| formula | symmetry | case | functional | remark | calculated band gap Eg [eV] |
|---|---|---|---|---|---|
| C18H10Cl2 | P-1 | pressure: 6 GPa | rVV10 | doubtful: the cell isn't fully relaxed | 0.66 |